Compound	Space group	System	Theory	Remark	Result
ordered Al0.6In0.4P0.4Sb0.6	Imm2, orthorhombic	-	PET-OMat-S (machine-learned potential)	-	shear modulus (Hill average) 28.60 GPa; Young's modulus (Hill average) 72.64 GPa; highest zone-centre vibration of the computed cell 407.2 cm⁻¹; energy of mixing from In5P2Sb3 and Al5P2Sb3 in the Imm2 structure -1.920 meV/atom; Poisson's ratio (Hill average) 0.270; Vickers hardness (empirical estimate) 4.318 GPa
GaSn2Sb	I-42d, tetragonal	Cd replacing Ga, site fraction 1/8	rev-vdW-DF2	doubtful: it includes the strain energy of another functional's geometry	substitution energy 0.57 eV
Mo3GeSi5	Imm2	(010) surface, 14.4 Å film	PBEsol	-	surface energy 3.02 J/m²
K3Rb2AuO2Te	P-4m2	-	r²SCAN	doubtful	hole mass (harmonic mean over directions) 2.091 m_e
Zr2SnS6	P-3m1, trigonal	-	LDA	-	computed widest gap near the Fermi level 0.769 eV; computed gap between filled and empty levels 0.769 eV
(11-20) BaIrPtO6 surface	P312, trigonal	10.6-Å-thick slab	HSE06	-	surface energy 1.03 J/m²
PtPd3Te8	C2/m, monoclinic	neutral Pt antisite on the Pd site (site 2 of 2), 36-atom supercell	r²SCAN	-	mean outward shift of the defect site's first shell of neighbours -0.021 Å; largest shift of a host atom 0.040 Å
GaAlNP	Pmc21, orthorhombic	C replacing N, site fraction 1/8	WC	doubtful: it includes the strain energy of another functional's geometry	substitution energy 2.68 eV